Simulation summary

With r²SCAN+rVV10, we obtain for a single Mn adatom on Ru(0001) under 3% of biaxial tension (remark: the program warned about an electronic state) a distance to the nearest Ru atom (at its lowest site) of 2.53 Å, a height above the clean surface's outermost atom (at its lowest site) of 1.88 Å, a Bader charge (at its lowest site) of 0.56 e and a magnitude of its Hirshfeld spin moment (at its lowest site) of 4.39 μB. Calculations on Hf replacing Al (HfAl) in Ti2AlC (space group P63/mmc) with r2SCAN yield a Bader charge of Hf of -0.01 e, a magnetic moment of Hf of 0.29 μB, a relaxation volume of 3.7 Å³, a shortest Hf-Ti distance of 2.92 Å and a shortest Hf-Al distance of 3.06 Å.